Calculated properties

## TiRuBi2O8 [Amm2]
SevenNet-0 (machine-learned potential) results
remark: doubtful: the cell and its end members may not have kept one structure
energy of mixing ΔE$_{mix}$ (reference states: RuBiO$_4$ and TiBiO$_4$, both in space group Cmcm): -27.31 meV/atom